crystal & symmetry & method & formation energy [eV per atom] \\
\hline
MgZn₃S₄ & Amm2, #38 & PET-MAD-S 1.6 (machine-learned potential) & -1.17 \\